crystal & symmetry & system & functional & remark & result \\
\hline
AlGa3B3N7 & R3m & substitutional O impurity at the N site (site 7 of 7), dopant: O, 14.3% & EV93 & - & net spin moment of the cell 1 μB; largest spin moment on one atom 0.138 μB \\
Ir9ZrHf2 & P4/mmm & - & SCAN & - & density of states within about 0.4 eV of the Fermi level 0.690 states/eV per atom \\
(100) GaCuSr2O3S surface & P4/nmm & 9.6-Å-thick slab & r2SCAN & - & mean distance to the nearest neighbour 2.139 Å; distance between the film's outermost nuclei 8.028 Å; shortest distance between two atoms 1.822 Å \\
(100) CoNaF3 surface & Pnma & 11.2-Å-thick slab & PBEsol+DMFT & not the ground state & largest lasting moment of a d shell in the paramagnet 2.934 μB; largest instantaneous moment of a d shell 2.946 μB \\
FeGaGe & Fddd & (010) surface, 4.3 Å film & HSE12s & - & calculated band gap 0.00 eV \\
(11-20) Ga2Pd4LaCa surface & P-6m2 & 4.4-Å-thick slab & PBEsol & - & surface energy 1.12 J/m² \\
Al4GaInSb6 & Pm & neutral Al-on-In antisite, 48-atom simulation cell & LDA & - & calculated widest gap near the Fermi level 0.578 eV; calculated gap between filled and empty levels 0.578 eV \\
(0001) AlAg6 surface & R-3 & 7.0-Å-thick slab & r2SCAN+SOC & - & work function 4.59 eV \\
In5N2PAs2 & Cm & substitutional Sb impurity at the As site, 1/6 substitution & PET-OMAD-S (machine-learned potential) & - & substitution energy 0.66 eV \\
CaAlSiH & P3m1 & (11-20) surface, 10.3 Å film & r2SCAN+rVV10 & - & surface energy 1.15 J/m² \\
InZn3Mg6Ca4 & P1 & - & PET-MAD-S 1.6 (machine-learned potential) & - & shear modulus (Hill average) 18.21 GPa; Young's modulus (Hill average) 46.20 GPa; highest zone-centre vibration of the computed cell 265.0 cm⁻¹; energy of mixing from Ca2Mg3Zn2 and Ca2Mg3In2 in the C2/m structure 6.073 meV/atom; Poisson's ratio (Hill average) 0.268; longitudinal speed of sound in a polycrystal 4.434 km/s \\
(10-10) Al3PdCa2 surface & P63/mmc & 9.7-Å-thick slab & HSE03 & - & calculated band gap 0.00 eV \\
BiCuO2 & C2/m & - & r2SCAN+D3(BJ) & - & volume 16.8 Å³ per atom \\
ZnSc4S2 & P21/m & substitutional N impurity at the S site, 1/8 substitution & r2SCAN & - & substitution energy 0.35 eV \\
(010) RuTaSi surface & Pnma & 7.7-Å-thick slab & r2SCAN+SOC & - & work function 4.72 eV \\
Zn3TaNb2F18 & Immm & - & PBEsol & - & calculated band gap 0.00 eV \\